DFT results

Within WC, monoclinic ordered Sc3Sn0.5Ge0.5S2 in C2/m (remark: doubtful: it includes the strain energy of another functional's geometry) is found to have a mixing energy relative to Sc3GeS2 and Sc3SnS2 in the P-3m1 structure of 37.53 meV atom⁻¹.